DFT results

crystal & symmetry & case & theory & result \\
\hline
YMgIn & P-62m & - & HSE06+SOC & S (undoped, τ ∝ 1/DOS, 300 K) 13 uV/K; S (undoped, τ ∝ 1/DOS, 600 K) 15 uV/K; S (undoped, τ ∝ 1/DOS, 900 K) 14 uV/K \\
triclinic Cr$_4$OF$_{11}$ & P1, triclinic & - & r2SCAN+U & first-neighbor distance r(Cr–O) 1.78 Å; first-neighbor distance r(Cr–F) 1.90 Å \\
orthorhombic TlTaWO$_6$ & Ima2, orthorhombic & - & r2SCAN & mean Tl on-site force constant 19 N/m; mean Ta on-site force constant 465 N/m; mean W on-site force constant 720 N/m; mean O on-site force constant 243 N/m \\
MnInCrS4 & Imma & at 600 K & r2SCAN & median MFP of heat-carrying phonons 67 nm; median velocity of the phonons responsible for heat conduction 2.8 km s⁻¹; median relaxation time of heat-carrying phonons 21 ps \\